Formula  Case  Method  Remark  Initial-state In 1s binding-energy shift (relative to its element's mean in the defect-free film) [eV]  Initial-state In 1s binding-energy shift (relative to the same atom without the defect) [eV]
amorphous InGaZnO4  In atom (bonded to 5 O; 3.52 Å from the defect) at an O vacancy (charge 0; the missing O was bonded to 1 In and 3 Zn; nearest metals Zn at 1.7 Å, Zn at 1.9 Å, In at 2.0 Å, Zn at 2.5 Å and Ga at 3.5 Å)  r2SCAN  not checked against measurements; a learned potential made the glass; it may ionize in a larger cell; with the core hole its sign may differ  0.08  0.14